## Ni2RhTa in I-4m2
PBEsol results
bulk resistivity at room temperature: 19.6 μΩ cm

## BaSrBiTaO6 in Cm
LDA results
mean atomic volume: 14.8 Å³/atom

## cubic perovskite potassium zinc trifluoride, at 15 gigapascals
HISS results
computed direct band gap: 10.52 eV

## AlReGe in P4/nmm
HSE06 results
computed direct band gap: 1.476 eV

## TaNO in C2/m, -1.6% biaxial strain in the (001) plane
PBEsol results
softest optical mode frequency at q = 0 (negative if unstable): 78.75 1/cm
mean electronic dielectric constant ε∞: 7.416
n_avg (long-wavelength limit, mean over directions): 2.723

## W2MoN3 in R32
PET-MAD-S 1.6 (machine-learned potential) results
polycrystalline shear modulus in the Voigt-Reuss-Hill approximation: 129.8 GPa
modulus of elasticity (Hill average): 343.7 GPa
c11: 511.7 GPa
c12: 203.0 GPa
c13: 225.6 GPa
c33: 611.1 GPa

## MnSrCs2Br6 in Fm-3m
GW (G0W0@HSE06) results
computed band gap: 6.04 eV

## Ag3Rb3Sb2 in R-3m
rev-vdW-DF2 results
electron effective mass: 0.30 mₑ

## SnCaF6 in C2/m
PBEsol results
remark: without LO-TO splitting
highest optical phonon frequency at Γ: 609 1/cm

## Ga2Ag2S3Te in C2, -1.5% (010) biaxial strain
AM05 results
computed direct band gap: 0.802 eV

## Al2VTa in P4/mmm
MACE-MPA-0 (machine-learned potential) results
remark: without LO-TO splitting
highest optical phonon frequency at Γ: 297 1/cm

## 2H-NbS2 in P63/mmc, +3% uniaxial strain along [11-20], other dimensions held
r2SCAN+D3(BJ) results
mean nearest-neighbor separation: 2.474 Å
minimum first-shell distance around Nb: 2.474 Å
distance from niobium to the furthest atom in its first coordination sphere: 2.491 Å

## Pt2KP2 in I4/mmm
r²SCAN results
ρ0 × λ (∥ c): 326.7 10⁻¹⁶ Ω m²

## NbScSe4 in P2/c
PBEsol results
Debye temperature from elastic constants: 288.3 K

## Cs2AsCl5 in I4mm
PBEsol results
static dielectric constant: 7.0

## A15 PtTa3
PBEsol results
highest Gamma-point phonon wavenumber of the calculated cell: 233.5 1/cm
polycrystalline Poisson's ratio ν (Hill average): 0.312
longitudinal sound velocity vl (polycrystalline): 4.593 km/s
transverse elastic wave velocity in the polycrystal: 2.401 km/s
Debye temperature from elastic constants: 311.4 K

## SnCuLuS3 in P2_1/m
HSE06 results
electron effective mass: 0.49 mₑ

## Au2RhSc in P4/mmm, +1.5% [110] uniaxial strain
HSE06 results
remark: without LO-TO splitting
highest optical phonon frequency at Γ: 222 1/cm

## Mn4HgS2Te3 in R3m
r²SCAN results
remark: not the ground state
formation energy per atom: -0.62 eV atom⁻¹

## Ag4LaSi2 in I4/mmm
r2SCAN+D3(BJ)-ATM+SOC results
mean atomic volume: 18.8 Å³/atom

## Zn3MgSe2Te2 in P3m1, -2.4% (0001) biaxial strain
SevenNet-0 (machine-learned potential) results
total energy per atom referenced to zero strain: 8.211 meV/atom
average in-plane normal stress (+ tensile, − compressive): -2.004 GPa

## Pb5Sn3O12 in P1
MACE-MPA-0 (machine-learned potential) results
polycrystalline shear modulus in the Voigt-Reuss-Hill approximation: 35.37 GPa
modulus of elasticity (Hill average): 90.32 GPa
highest Gamma-point phonon wavenumber of the calculated cell: 559.0 1/cm
formation energy referenced to the P21/c phases of Pb2O3 and Sn2O3: -62.68 meV/atom
polycrystalline Poisson's ratio ν (Hill average): 0.277
longitudinal sound velocity vl (polycrystalline): 3.683 km/s

## BiTa2K3O9 in P-3m1, +2.25% (0001) biaxial strain
HISS results
remark: without LO-TO splitting
highest optical phonon frequency at Γ: 888 1/cm

## ZnHg2Cd2S5 in Imm2
r²SCAN results
softest optical mode frequency at q = 0 (negative if unstable): 17.26 1/cm
mean κ_lat (T = 300 K): 1.187 W m-1 K-1
average κL at 300 K (isotopically pure): 1.204 W m-1 K-1